DFT results

RPBE//r²SCAN+rVV10 run on bare (-111) surface of monoclinic ZrO2, reaction Zr* + 4 CF3COOH(g) → Zr vacancy holding 4 H + Zr(CF3COO)4(g) at a top Zr atom (originally bonded to 6 O), 1.33 nm² slab cell (remark: r2SCAN+rVV10 missed its lab check on which materials etch) finished: overall reaction energy per atom removed = -0.92 eV